DFT results

When a neutral Ru_Cu center in tetragonal Al4CuRu [I422] (24-atom cell) is calculated with GGA-PBEsol, the mean outward shift of the defect site's first shell of neighbours is -0.001 Å and the largest shift of a host atom is 0.076 Å.